Computed values

When ScTaTiFe3 (I4/mmm) is calculated with LDA (remark: doubtful: it includes the strain energy of another functional's geometry), the mixing enthalpy with respect to P4/mmm ScTi2Fe3 and P4/mmm ScTa2Fe3 is -38.19 meV atom⁻¹.